When CsRb3Pb4I12 (Pm) is calculated with MACE-MPA-0 (machine-learned potential), the transverse speed of sound in a polycrystal is 0.971 km/s and the elastic Debye temperature is 89.56 K.
When Hf<sub>2</sub>TiRu<sub>3</sub>Fe<sub>3</sub>Ge<sub>3</sub> (Imm2, #44) is calculated with GGA-PBEsol, the transverse speed of sound in a polycrystal is 3.091 km/s and the elastic Debye temperature is 431.1 K.
We ran r²SCAN on Ca<sub>2</sub>MgSbAs (Cmc2<sub>1</sub>, #36) and found that its transverse speed of sound in a polycrystal is 2.834 km/s and its elastic Debye temperature is 310.2 K.
When Rb2Zn2OSe2 (C2/m) is calculated with GGA-PBEsol, the transverse speed of sound in a polycrystal is 1.963 km/s and the elastic Debye temperature is 226.7 K.
We ran PET-MAD-S 1.6 (machine-learned potential) on Sr<sub>2</sub>Sc<sub>2</sub>InGa (Imma, #74) and found that its transverse speed of sound in a polycrystal is 2.312 km/s and its elastic Debye temperature is 246.0 K.
We ran PET-OMat-S (machine-learned potential) on Co<sub>5</sub>PtNi<sub>2</sub> (I4/mmm, #139) and found that its transverse speed of sound in a polycrystal is 3.021 km/s and its elastic Debye temperature is 443.1 K.
When SrCa<sub>2</sub>Cd<sub>3</sub>Se<sub>6</sub> (C2, #5) is calculated with GGA-PBEsol, the transverse speed of sound in a polycrystal is 2.225 km/s and the elastic Debye temperature is 254.3 K.
We ran GGA-PBEsol on Li2HgSnSSe3 (Cm) and found that its transverse speed of sound in a polycrystal is 1.617 km/s and its elastic Debye temperature is 185.4 K.
When Sr<sub>3</sub>Ca<sub>5</sub>N<sub>4</sub>F<sub>4</sub> (Cm, #8) is calculated with HSE06, the transverse speed of sound in a polycrystal is 3.170 km/s and the elastic Debye temperature is 407.5 K.
We ran r²SCAN on LaGaSe2 (P21) and found that its transverse speed of sound in a polycrystal is 2.350 km/s and its elastic Debye temperature is 264.7 K.
We ran EAM (force field) on Pt<sub>2</sub>Cu<sub>3</sub>Ni<sub>3</sub> (Fmmm, #69) and found that its transverse speed of sound in a polycrystal is 2.148 km/s and its elastic Debye temperature is 317.5 K.
We ran GGA-PBEsol on ScIn<sub>2</sub>AlN<sub>4</sub> (P2/m, #10) and found that its transverse speed of sound in a polycrystal is 4.204 km/s and its elastic Debye temperature is 622.3 K.
We ran PET-OMat-S (machine-learned potential) on Pb4Se3S5 (Cm) and found that its transverse speed of sound in a polycrystal is 1.494 km/s and its elastic Debye temperature is 162.8 K.
When CuAg<sub>3</sub>Ge<sub>2</sub>Se<sub>2</sub>Te<sub>4</sub> (P1, #1) is calculated with GGA-PBEsol, the transverse speed of sound in a polycrystal is 1.575 km/s and the elastic Debye temperature is 175.4 K.
We ran LDA on Sr<sub>3</sub>Zn<sub>3</sub>Bi<sub>2</sub>AsH<sub>3</sub> (R3, #146) and found that its transverse speed of sound in a polycrystal is 2.341 km/s and its elastic Debye temperature is 285.9 K.
When Fr<sub>2</sub>CaTe<sub>2</sub> (Ibam, #72) is calculated with GGA-PBEsol, the transverse speed of sound in a polycrystal is 0.924 km/s and the elastic Debye temperature is 84.39 K.